{"formula": "3C-SiC", "sg": "F-43m, cubic", "case": "complex of substitutional Al on the Si site and H in an interstitial position, 3C polytype, charge 0, Cs symmetry, atom: the defect's H, with 1 C and 1 Al as neighbours", "xc": "r2SCAN meta-GGA", "ωE (stiffest axis, all other atoms clamped) [cm⁻¹]": 2739, "Einstein-oscillator wavenumber ν̃_E for one atom vibrating along its second-stiffest axis in an otherwise rigid lattice [cm⁻¹]": 1429, "Einstein-oscillator wavenumber ν̃_E for one atom vibrating along its axis of smallest force constant in an otherwise rigid lattice [cm⁻¹]": 642}